Calculated properties

formula	system	method	remark	result
Si-terminated hexagonal MoSi2(10-11) with one Mo atom 4.6 Å below the surface replaced by W	-	rev-vdW-DF2	-	height of W above the clean surface's top atoms -4.56 Å; displacement of W from the lattice site 0.00 Å; distance from W to the nearest Si 2.55 Å; Bader charge of W 0.12 e; largest displacement of a host atom 0.01 Å
tungsten substituting for a single rhodium atom 0.5 Å beneath the silicon-terminated (011) surface of RhSi in the MnP structure	lattice constants ordered b < a < c	rev-vdW-DF2	-	height of W above the clean surface's top atoms -0.27 Å; displacement of W from the lattice site 0.26 Å; distance from W to the nearest Si 2.42 Å; distance from W to the nearest Rh 2.80 Å; Bader charge of W 0.17 e; largest displacement of a host atom 0.13 Å
W in place of one Ti atom 1.3 Å below the Al-terminated γ-TiAl(110) surface	indices of the four-atom cell	rev-vdW-DF2	-	height of W above the clean surface's top atoms -1.41 Å; displacement of W from the lattice site 0.09 Å; distance from W to the nearest Ti 2.72 Å; distance from W to the nearest Al 2.76 Å; Bader charge of W -2.10 e; largest displacement of a host atom 0.08 Å
W in place of one Ti atom 3.8 Å below the Si/Ti-terminated Ti5Si3(0001) surface	-	rev-vdW-DF2	not fully relaxed	height of W above the clean surface's top atoms -3.83 Å; displacement of W from the lattice site 0.02 Å; distance from W to the nearest Ti 2.56 Å; distance from W to the nearest Si 2.60 Å; Bader charge of W -0.21 e; largest displacement of a host atom 0.04 Å
W substituting for one Sc atom in the outermost atomic layer of Sc-terminated ScSi(010)	axes c < a < b	rev-vdW-DF2	-	height of W above the clean surface's top atoms -0.41 Å; displacement of W from the lattice site 0.41 Å; distance from W to the nearest Si 2.63 Å; distance from W to the nearest Sc 2.87 Å; Bader charge of W -0.03 e; largest displacement of a host atom 0.09 Å
tetragonal WSi2(112) slab with one atom of its terminating Si plane replaced by W	-	rev-vdW-DF2	-	height of W above the clean surface's top atoms 0.02 Å; displacement of W from the lattice site 0.09 Å; distance from W to the nearest Si 2.56 Å; distance from W to the nearest W 2.58 Å; Bader charge of W 0.23 e; largest displacement of a host atom 0.17 Å
W in place of one Al atom in the top plane of the Al/Ir-terminated IrAl(110) surface	-	rev-vdW-DF2	-	height of W above the clean surface's top atoms -0.12 Å; displacement of W from the lattice site 0.12 Å; distance from W to the nearest Ir 2.62 Å; distance from W to the nearest Al 2.99 Å; Bader charge of W 0.95 e; largest displacement of a host atom 0.16 Å
substitutional W at a site 3.0 Å below the Mo(100) surface	-	rev-vdW-DF2	-	height of W above the clean surface's top atoms -3.03 Å; displacement of W from the lattice site 0.00 Å; distance from W to the nearest Mo 2.72 Å; Bader charge of W -0.08 e; largest displacement of a host atom 0.01 Å
W in place of one Si atom 3.0 Å below the Co/Si-terminated CoSi(100) surface	-	rev-vdW-DF2	-	height of W above the clean surface's top atoms -2.95 Å; displacement of W from the lattice site 0.04 Å; distance from W to the nearest Co 2.41 Å; distance from W to the nearest Si 2.69 Å; Bader charge of W 0.72 e; largest displacement of a host atom 0.17 Å
single W_Si defect 4.2 Å beneath the Si-terminated TaSi2(10-12) surface	-	rev-vdW-DF2	-	height of W above the clean surface's top atoms -3.96 Å; displacement of W from the lattice site 0.25 Å; distance from W to the nearest Si 2.59 Å; distance from W to the nearest Ta 2.63 Å; Bader charge of W -0.10 e; largest displacement of a host atom 0.23 Å
W in place of one Si atom 1.9 Å below the Si-terminated NbSi2(10-12) surface	-	rev-vdW-DF2	-	height of W above the clean surface's top atoms -1.94 Å; displacement of W from the lattice site 0.18 Å; distance from W to the nearest Nb 2.60 Å; distance from W to the nearest Si 2.61 Å; Bader charge of W -0.11 e; largest displacement of a host atom 0.19 Å